Simulation summary

LiAgF3 (P-1) by r²SCAN → net moment 0.00 μB/atom
CsFeGeO$_{4}$ (C2, no. 5) by r²SCAN+U → density 4.09 g/cm³